Computed values

Ir at the Σ19 (116)[1-10] symmetric tilt grain boundary in bcc Mo, substituting on the most compressed Mo site, one solute atom per 0.61 nm²
functional: r²SCAN
remark: this method missed its lab check
segregation energy relative to a substitutional site in bulk Mo (negative = favorable segregation): -1.42 eV